{"compound": "orthorhombic Cu2At3", "space_group": "Imm2", "method": "r2SCAN+rVV10", "bulk resistivity times mean free path along the axis where the product is largest [×10⁻¹⁶ Ω m²]": 26.9}
{"compound": "orthorhombic SrMgPt", "space_group": "Pnma", "method": "DFT (r2SCAN)", "bulk resistivity times mean free path along the axis where the product is largest [×10⁻¹⁶ Ω m²]": 27.8}